Computed values

When RhCo3Ni2Cu6 (I4/mmm) is calculated with LDA (remark: doubtful: it includes the strain energy of another functional's geometry), the E_f is 0.17 eV per atom.

When Ti2Pt3Ni3 (Pmmm) is calculated with PBEsol, the E_f is -0.74 eV per atom.

We ran MACE-MPA-0+D3(BJ) (machine-learned potential) on ordered Cd0.5Hg0.5S0.25Te0.75 (P3m1) and found that its E_f is -0.24 eV per atom.

When Pb2SbTe2Se (Pm) is calculated with rVV10, the E_f is -0.15 eV per atom.

When CoNi2Hg (P4/mmm) is calculated with PBEsol, the E_f is 0.18 eV per atom.

When FrKLiAuTe2 (P3m1) is calculated with PET-MAD-S 1.6 (machine-learned potential), the E_f is -0.97 eV per atom.

We ran r2SCAN on Ag2LiSbTe4 (I-42m) and found that its E_f is -0.25 eV per atom.

When Fe2MnPd (Fm-3m) is calculated with MS-PBEl, the E_f is 0.12 eV per atom.